First-principles data

* a-InGaZnO4 (cooling rate 3 K/ps), O atom (neighbours Ga at 1.88 Å (which has 4 O), Zn at 2.00 Å (3 O), Zn at 2.10 Å (4 O), In at 2.18 Å (5 O); 2.97 Å from the defect) at an O vacancy (charge +2; the missing O was bonded to 1 In, 1 Ga and 2 Zn; nearest metals Zn at 2.2 Å, In at 2.5 Å, Ga at 2.7 Å, Zn at 3.0 Å and In at 3.5 Å): r2SCAN ΔSCF (remark: not checked against measurements; a learned potential made the glass; includes a lasting rearrangement of the glass; without the cell's charged background, about 0.2 eV higher per unit of positive charge) O 1s core-level binding energy shift relative to the O average in the defect-free film 0.83 eV
* amorphous SiO2 with a surface OH density of 4.1 nm⁻², O atom (in C2H8NOSi; bonded to H and Si; accepting an H bond from O, donating an H bond to O) of the adsorbed product of the step O-SiH(NMe2)2* + H2O → O-SiH(NMe2)(OH)* + HNMe2 (earlier: SiH(NMe2)3 binds at O-H and loses NMe2 as HNMe2), at a coverage of 0.69/nm²: HSE06 ΔSCF on r2SCAN+rVV10 geometries (remark: not checked against measurements; one small patch, and a learned potential made the glass; the surface is metastable, as it has a lower form; the product may have lower forms) O 1s XPS peak shift in binding energy, referenced to O with 2 bonded H neighbours in H2O vapour -1.86 eV